Calculated properties

[HSE06] Cs3RhF6 (space group R-3), Rb substituting for Cs (site 1 of 2), 1 in 9: energy of substitution = -0.15 eV
[N12] Hg2GeSe4 (space group I-4), substitutional Ga impurity at the Hg site (site 2 of 2), 1 in every 10 substituted (remark: doubtful: it includes the strain energy of another functional's geometry): energy of substitution = -0.28 eV
[PET-OMat-S (machine-learned potential)] Pt5Se7Te3 (space group P1), substitutional P impurity at the Te site (site 3 of 3), 1 in every 6 substituted (remark: doubtful: it includes the strain energy of another functional's geometry): energy of substitution = 0.37 eV
[PBEsol] Mg3Nb6O11 (magnesium niobium oxide) (space group P-3m1), substitutional Li impurity at the Nb site, 1 in every 12 substituted: energy of substitution = 1.06 eV
[MACE-MPA-0 (machine-learned potential)] NbMo3Se6Te2 (space group P1), substitutional As impurity at the Te site (next to 1 Mo and 2 Nb), 1 in every 4 substituted (remark: doubtful: it includes the strain energy of another functional's geometry): energy of substitution = 0.60 eV
[r2SCAN+rVV10] wolframite InNbO4, substitutional Na impurity at the In site, 1 in every 4 substituted: energy of substitution = 4.74 eV
[r2SCAN+SOC] YPt2Si (yttrium platinum silicide) (space group Pnma), substitutional Ge impurity at the Si site, 1 in every 8 substituted (remark: doubtful: it includes the strain energy of another functional's geometry): energy of substitution = 0.58 eV
[r2SCAN+rVV10] hexagonal MnCoGe, substitutional Au impurity at the Mn site, 1 in every 12 substituted: energy of substitution = 1.60 eV
[HSE06] stannite Cu2ZnGeS4, substitutional B impurity at the Zn site, 1 in every 4 substituted (remark: doubtful: it includes the strain energy of another functional's geometry): energy of substitution = 2.78 eV
[LDA] α-PbO2 (space group Pbcn), substitutional Cl impurity at the O site, 1 in every 16 substituted: energy of substitution = 1.56 eV
[SevenNet-0+D3(BJ) (machine-learned potential)] MgZn3Sn2O8 (magnesium zinc tin oxide) (space group C2/m), substitutional N impurity at the O site (next to 1 Mg, 2 Sn and 1 Zn), 1 in every 16 substituted: energy of substitution = 4.43 eV
[HSE06] InGa7Sb8 (space group Cm), As substituting for Sb (site 8 of 8), 1 in 24: energy of substitution = -0.20 eV
[HSE06] Ba2PdZn4Ge3 (barium palladium zinc germanide) (space group C222), substitutional Ga impurity at the Zn site (site 3 of 3), 1 in every 12 substituted (remark: doubtful: it includes the strain energy of another functional's geometry): energy of substitution = -0.20 eV
[r2SCAN] RbLaTl2I6 (rubidium lanthanum thallium iodide) (space group R3), substitutional Cd impurity at the Tl site (site 1 of 2), 1 in every 6 substituted: energy of substitution = 1.39 eV
[r2SCAN] Ca2Ru2O7 (calcium ruthenium oxide) (space group I4_1/amd), substitutional F impurity at the O site (next to 2 Ru), 1 in every 28 substituted: energy of substitution = -1.89 eV
[r2SCAN+rVV10] Te2Se (space group R3m), substitutional Sb impurity at the Se site, 1 in every 16 substituted (remark: doubtful: it includes the strain energy of another functional's geometry): energy of substitution = 0.89 eV
[r2SCAN] La2PdAu3Ge4 (lanthanum palladium gold germanide) (space group C222), substitutional Cd impurity at the Au site (4-fold site), 1 in every 9 substituted (remark: doubtful: it includes the strain energy of another functional's geometry): energy of substitution = 0.53 eV
[r2SCAN] Cu2ZnSiSe4 (space group Pmn21), As substituting for Cu, 1 in 8: energy of substitution = 2.49 eV
[PBEsol] Al6C3N2 (space group R-3m), substitutional Ti impurity at the Al site (next to 1 N), 1 in every 24 substituted (remark: doubtful): energy of substitution = 0.02 eV
[vdW-DF-cx] Co2AgCu (space group I4/mmm), Au substituting for Cu, 1 in 9 (remark: doubtful: it includes the strain energy of another functional's geometry): energy of substitution = 0.15 eV
[SevenNet-0 (machine-learned potential)] Hf5TiN6 (space group P-6m2), Nb substituting for Hf (site 3 of 3), 1 in 20: energy of substitution = 1.36 eV
[HSE06] intermetallic Ag3CuAl3 (space group I4mm), substitutional Pb impurity at the Ag site (next to 4 Ag, 5 Al and 4 Cu), 1 in every 15 substituted: energy of substitution = 1.50 eV
[BEEF-vdW] chalcopyrite ZnGeP2 (space group I-42d), Cu substituting for Zn, 1 in 10 (remark: doubtful: it includes the strain energy of another functional's geometry): energy of substitution = 0.96 eV
[PET-OMAD-S (machine-learned potential)] Ga2AsSb (space group Pmn21), Zn substituting for Ga (site 3 of 4), 1 in 16: energy of substitution = 0.42 eV
[r2SCAN] alpha-PbO2-type SnO2 (space group Pbcn), Cu substituting for Sn, 1 in 16: energy of substitution = 6.22 eV
[r2SCAN] intermetallic RhCo5Al6 (space group P4/mmm), substitutional In impurity at the Al site (site 1 of 3), 1 in every 24 substituted: energy of substitution = 2.15 eV
[HSE06] Ag4Sn2Se5 (silver tin selenide) (space group C2/m), substitutional Ga impurity at the Sn site, 1 in every 6 substituted (remark: doubtful: it includes the strain energy of another functional's geometry): energy of substitution = -0.09 eV
[HSE06] FeVO4 (iron vanadium oxide) (space group I-4m2), substitutional W impurity at the vanadium site, 1 in every 4 substituted (remark: doubtful: it includes the strain energy of another functional's geometry): energy of substitution = 1.70 eV
[HSE06] HfPdSi (hafnium palladium silicide) (space group Pnma), substitutional Nb impurity at the Hf site, 1 in every 8 substituted (remark: doubtful: it includes the strain energy of another functional's geometry): energy of substitution = 0.89 eV
[PBEsol] intermetallic MgHf2Pd9 (space group P4/mmm), substitutional Zn impurity at the Pd site (site 2 of 4), 1 in every 18 substituted: energy of substitution = 0.24 eV
[HSE06] Y5Ge2O12 (space group C2/m), substitutional F impurity at the O site (site 3 of 4), 1 in every 24 substituted: energy of substitution = -4.36 eV
[MS0] Zr4Co7Ge6 (zirconium cobalt germanide) (space group Im-3m), substitutional Sb impurity at the Ge site, 1 in every 12 substituted (remark: doubtful: it includes the strain energy of another functional's geometry): energy of substitution = 1.02 eV